First-principles data

rev-vdW-DF2 predicts that an ordered monolayer of the phosphonic acid C8H19O3P (R-PO(OH)2 → RPO3* + H2, R = octyl) on unmodified aluminum (111) (grafting density 4.84 molecules/nm², 1 per simulation cell) (remark: not checked against measurements) has a φ (uncoated substrate) of 4.32 eV.
r2SCAN+rVV10 on rev-vdW-DF2 geometries gives an ordered monolayer of the amine C4H11N (R-NH2 → RNH2*, R = butyl) on unpassivated tetragonal W$_{2}$N(001) slab with the β-Mo$_{2}$N structure (grafting density 5.46 molecules/nm², 1 per simulation cell) (remark: not checked against measurements) a φ (uncoated substrate) of 3.92 eV.
BEEF-vdW on rev-vdW-DF2 geometries gives an ordered monolayer of the thiol C7H8S (R-SH → RS* + ½ H2, R = benzyl) on unmodified copper (100) (grafting density 5.26 molecules/nm², 2 per simulation cell) (remark: not checked against measurements) a φ (uncoated substrate) of 4.74 eV.
BEEF-vdW on rev-vdW-DF2 geometries gives an ordered monolayer of C6H6O (R-OH → RO* + ½ H2, R = phenyl) on bare Ir(111) (4.49 molecules per nm², 2 per cell) (remark: not checked against measurements) a φ (uncoated substrate) of 5.72 eV.